Calculations on MgFeZn (space group Imma) with r2SCAN yield a maximum integrated spin magnetization within an atomic sphere of 2.74 μ_B and an E(best non-AM order) − E(best AM order) of -174 meV per magnetic atom.
With r2SCAN+rVV10, we obtain for Fr4RhO4 (space group C2/m) a maximum integrated spin magnetization within an atomic sphere of 1.32 μ_B.
With r2SCAN, we obtain for Gd2GeO4(CO3) (space group P-1) a maximum integrated spin magnetization within an atomic sphere of 6.88 μ_B.
With r2SCAN+rVV10, we obtain for Tl₄CeU₃S₁₂ (space group Im3̄m, #229) a maximum integrated spin magnetization within an atomic sphere of 1.15 μ_B and an E(best non-AM order) − E(best AM order) of -1.4 meV per magnetic atom.
With r2SCAN, we obtain for AgTeO₄ (space group P2₁/c, #14) a maximum integrated spin magnetization within an atomic sphere of 0.37 μ_B and an E(best non-AM order) − E(best AM order) of -1.3 meV per magnetic atom.
Calculations on ScCoCuIn (space group F4̄3m, #216) with r2SCAN yield a maximum integrated spin magnetization within an atomic sphere of 1.71 μ_B.
Calculations on FeRu₃Al₄ (space group I4/mmm, #139) with r2SCAN yield a maximum integrated spin magnetization within an atomic sphere of 2.52 μ_B.
With r2SCAN+U, we obtain for SrGaMoO₅ (space group C2/c, #15) a maximum integrated spin magnetization within an atomic sphere of 0.56 μ_B and an E(best non-AM order) − E(best AM order) of -21 meV per magnetic atom.
Calculations on Mn₆Ga₃C₂N (space group C2/m, #12) with r2SCAN yield a maximum integrated spin magnetization within an atomic sphere of 2.67 μ_B and an E(best non-AM order) − E(best AM order) of -47 meV per magnetic atom.
Calculations on Zr8Co2RhCu (space group C222) with r2SCAN yield a maximum integrated spin magnetization within an atomic sphere of 1.11 μ_B.
Calculations on Ac₂BiIrO₈ (space group P1̄, #2) with r2SCAN yield a maximum integrated spin magnetization within an atomic sphere of 0.81 μ_B.
With r2SCAN+U, we obtain for AlNbVO₆ (space group P4₂nm, #102) a maximum integrated spin magnetization within an atomic sphere of 0.81 μ_B, an average spin splitting in the highest 1 eV of occupied states of 0.039 eV, a mean spin-splitting energy over the first 1 eV of the unoccupied bands of 0.063 eV and an E(best non-AM order) − E(best AM order) of -0.2 meV per magnetic atom.
With r2SCAN+U, we obtain for BiMn₂O₂(AsO₄) (space group Pnma, #62) a maximum integrated spin magnetization within an atomic sphere of 4.17 μ_B, an average spin splitting in the highest 1 eV of occupied states of 0.002 eV, a mean spin-splitting energy over the first 1 eV of the unoccupied bands of 0.012 eV and an E(best non-AM order) − E(best AM order) of 1.0 meV per magnetic atom.
Calculations on ScCrPd₁₄ (space group P4/mmm, #123) with r2SCAN yield a maximum integrated spin magnetization within an atomic sphere of 3.32 μ_B.
Calculations on YScIn (space group I4mm, #107) with r2SCAN yield a maximum integrated spin magnetization within an atomic sphere of 0.46 μ_B.
Calculations on KMnSnI5 (space group C2/c) with r2SCAN+U+rVV10 yield a maximum integrated spin magnetization within an atomic sphere of 4.51 μ_B.
Calculations on Cr₂FeIrN (space group Pmm2, #25) with r2SCAN yield a maximum integrated spin magnetization within an atomic sphere of 2.78 μ_B.
Calculations on VFeB₃ (space group Cmcm, #63) with r2SCAN yield a maximum integrated spin magnetization within an atomic sphere of 1.55 μ_B.
With r2SCAN+U, we obtain for Mg₁₄ZnMnO₁₆ (space group Pmmm, #47) a maximum integrated spin magnetization within an atomic sphere of 4.14 μ_B.
With r2SCAN+rVV10, we obtain for Tl2USnS4 (space group P2/m) a maximum integrated spin magnetization within an atomic sphere of 1.92 μ_B.
With r2SCAN+U, we obtain for V₃O₂F₆ (space group P1̄, #2) a maximum integrated spin magnetization within an atomic sphere of 1.49 μ_B.
Calculations on CuNiP₂O₇ (space group C2, #5) with r2SCAN+U yield a maximum integrated spin magnetization within an atomic sphere of 1.72 μ_B.
Calculations on VCu5Zn4 (space group P4/mmm) with r2SCAN yield a maximum integrated spin magnetization within an atomic sphere of 1.72 μ_B.
With r2SCAN, we obtain for La₂ScMg (space group Imm2, #44) a maximum integrated spin magnetization within an atomic sphere of 0.17 μ_B.